First-principles data

formula, symmetry, functional, volume [A^3/atom]
Ga5Al2As4Sb3, No. 160, DFT (r2SCAN), 25
ordered AlAs0.5Sb0.5, No. 115, DFT (r2SCAN), 26
yttrium scandium gallium nitride YSc2GaN4, No. 25, DFT (r2SCAN), 14
rubidium lithium zinc selenide RbLiZnSe2, No. 119, PBEsol+D3, 23